Simulation summary

We ran DFT (LDA) on B3 zinc monoxide and found that its effective mass of electrons is 0.12 m₀. As measured, ZnO (wurtzite, P63mc) has an electron mass of 0.28 m_e (isotropic).
When hexagonal actinium(III) iodide (P6₃/m) is calculated with rev-vdW-DF2, the effective mass of electrons is 0.74 m₀.
We ran DFT-PBEsol on trigonal Al₂GaN₃ (P3m1) (-0.75% biaxial strain parallel to (101̄0)) and found that its effective mass of electrons is 0.38 m₀.
We ran DFT (LDA) on hexagonal In₂SeS (P6̄m2) and found that its effective mass of electrons is 0.08 m₀.
When Pb2ZrTiO6 (R3m) (-1.6% biaxial strain in the (0001) plane) is calculated with DFT (LDA), the effective mass of electrons is 1.06 m₀.
We ran DFT-PBEsol on orthorhombic Ge₂SiN₄ (Imma) (+5.4% [001]/[100] shear strain) and found that its effective mass of electrons is 0.33 m₀.
When Ba3HfTi2O9 (Pmm2) is calculated with DFT-PBEsol, the effective mass of electrons is 0.73 m₀.
We ran PBE+SOC on LiAgS (P4/nmm) and found that its effective mass of electrons is 0.17 m₀.
We ran MS2 on trigonal AlInSb₂ (P3m1) and found that its effective mass of electrons is 0.11 m₀.
When ferroelectric LiNbO3 (R3c) is calculated with LDA+U (remark: doubtful), the effective mass of electrons is 1.26 m₀.
When Ca6Bi3Br2Cl (P31m) is calculated with DFT-r2SCAN, the effective mass of electrons is 0.26 m₀.
We ran DFT-PBEsol on rhombohedral Ba₂NI (R3̄m) and found that its effective mass of electrons is 0.51 m₀.
When monoclinic Ta₂LuY₅O₁₄ (C2/m) is calculated with DFT-PBE (remark: doubtful), the effective mass of electrons is 2.01 m₀.
We ran r²SCAN+rVV10 on orthorhombic Mo₃WS₆Te₂ (Imm2) (-1.5% biaxial strain parallel to (010)) (remark: doubtful) and found that its effective mass of electrons is 0.62 m₀.
When rhombohedral potassium metaniobate (-0.8% biaxial strain parallel to (0001)) is calculated with DFT-PBE, the effective mass of electrons is 0.84 m₀.
We ran DFT-PBE on KNa2PS4 (I-42m) and found that its effective mass of electrons is 0.77 m₀.